First-principles data

Formula	Case	Theory	Remark	Result
polar orthorhombic (Pca21) ZrO2 with Sc on 6.25% of the cation sites and compensating vacancies on 1.56% of the O sites	(111) film at 0% biaxial strain, one quasi-random Zr30Sc2O63 cell, lowest unconstrained path found for polarization reversal in 32 formula units	HSE06 on r2SCAN+rVV10 geometries	-	calculated band gap E$_{g}$ (at the transition state) 5.4 eV
180° wall with an (010) wall plane in the polar o-phase (Pca2_1) of Hf$_{0.5}$Zr$_{0.5}$O$_{2}$	with the tetragonal pattern reversed and the polar layers in register, which is locally Pbca, cations ordered in planes that alternate along c, at -3% biaxial strain across the polar axis	HSE06 on r2SCAN+rVV10 geometries	not checked against measurements	calculated band gap E$_{g}$ (of a single domain, on the supercell's k-mesh) 5.6 eV; calculated band gap E$_{g}$ (with the walls, on the supercell's k-mesh) 5.6 eV; valence band edge relative to the single-domain value -0.01 eV; change in conduction band minimum from the single-domain value -0.03 eV
gallium-doped tetragonal Hf$_{0.75}$Zr$_{0.25}$O$_{2}$ (space group P42/nmc) with Ga on 6.25% of its cation sites and compensating vacancies on 1.56% of its O sites	stress-free, one quasi-random Hf23Zr7Ga2O63 cell	HSE06	not checked against measurements; the tetragonal cell is distorted, and is tetragonal only on average	calculated band gap E$_{g}$ (counting any defect levels) 5.8 eV
wurtzite AlN with Cr on 4.17% of the cation sites	stress-free, one quasi-random Al46Cr2N48 cell, uniform polarization reversal through the layered hexagonal structure	HSE06 on r2SCAN+rVV10 geometries	-	calculated band gap E$_{g}$ (at the transition state) 2.7 eV
B-doped wurtzite GaN with B on 16.7% of cation sites	(0001) film at -3% biaxial strain, one quasi-random Ga40B8N48 cell	LDA	the same calculation in HSE06 missed its lab check	calculated band gap E$_{g}$ (counting any defect levels) 2.6 eV
Pca21-phase Hf$_{0.5}$Zr$_{0.5}$O$_{2}$ doped with 6.25% Al and 3.12% Ce (cation-site basis) and containing 1.56% compensating O vacancies (O-site basis)	stress-free, one quasi-random Zr15Hf14Al2CeO63 cell, uniform polarization reversal through the tetragonal structure	HSE06 on r2SCAN+rVV10 geometries	the tetragonal structure is distorted	calculated band gap E$_{g}$ (at the transition state) 3.8 eV
tetragonal (P42/nmc) Hf0.5Zr0.5O2 with Pb on 6.25% of the cation sites and compensating vacancies on 3.12% of the O sites	stress-free, one quasi-random Hf15Zr15Pb2O62 cell	HSE06	not checked against measurements; the tetragonal cell is distorted, and is tetragonal only on average	calculated band gap E$_{g}$ (counting any defect levels) 4.5 eV
Zr-substituted anatase TiO$_{2}$ (4 Zr on Ti sites per 8 formula units)	one quasi-random cell, stress-free, space group P21	HSE06 on r2SCAN+rVV10 geometries	not checked against measurements	calculated band gap E$_{g}$ 3.9 eV
rutile TiO$_{2}$ with 1 Ti replaced by Y and 1 interstitial hydrogen in a supercell of 8 formula units	lowest arrangement found, stress-free, space group P1	HSE06 on r2SCAN+rVV10 geometries	not checked against measurements	calculated band gap E$_{g}$ 3.8 eV
antipolar orthorhombic (Pbca) Hf0.5Zr0.5O2 with La on 6.25% of the cation sites and compensating vacancies on 1.56% of the O sites	clamped to the polar phase's (001) plane at 0% biaxial strain, in its own lowest orientation, one quasi-random Hf15Zr15La2O63 cell	LDA	not checked against measurements	calculated band gap E$_{g}$ (counting any defect levels) 3.6 eV
180° wall with an (010) wall plane in the polar o-phase (Pca2_1) of ZrO$_{2}$	with the tetragonal pattern kept and the polar layers in register, strained across the polar axis by +1.5% along a and 0% along b	HSE06 on r2SCAN+rVV10 geometries	not checked against measurements	calculated band gap E$_{g}$ (of a single domain, on the supercell's k-mesh) 5.5 eV; calculated band gap E$_{g}$ (with the walls, on the supercell's k-mesh) 5.5 eV; valence band edge relative to the single-domain value 0.09 eV; change in conduction band minimum from the single-domain value 0.04 eV
polar orthorhombic (Pca21) ZrO$_{2}$ with Bi on 6.25% of the cation sites and compensating vacancies on 1.56% of the O sites	stress-free, one quasi-random Zr30Bi2O63 cell	HSE06	not checked against measurements	calculated band gap E$_{g}$ (counting any defect levels) 3.8 eV
perovskite SrHfO$_{3}$ supercell of 8 formula units with 1 Hf replaced by Y and another 1 by Nb	lowest arrangement found, stress-free, space group P-1	DD-PBE0 on r2SCAN+rVV10 geometries	not checked against measurements	calculated band gap E$_{g}$ 5.0 eV
Ba-doped orthorhombic Pbcn HfO$_{2}$ with 3.12% of cation sites doped and charge-compensating O vacancies on 1.56% of O sites	stress-free, one quasi-random Hf31BaO63 cell	HSE06 on r2SCAN+rVV10 geometries	not checked against measurements	calculated band gap E$_{g}$ (counting any defect levels) 5.6 eV
antipolar orthorhombic (Pbca) ZrO2 with Ge on 12.5% of the cation sites, with the dopants clustered on neighbouring sites	stress-free, Zr28Ge4O64 cell	r2SCAN+rVV10	not checked against measurements	calculated band gap E$_{g}$ (counting any defect levels) 3.9 eV
rutile TiO$_{2}$ with 2 Ti replaced by In and 2 interstitial lithium in a supercell of 8 formula units	lowest arrangement found, stress-free, space group C2	HSE06 on r2SCAN+rVV10 geometries	not checked against measurements	calculated band gap E$_{g}$ 4.1 eV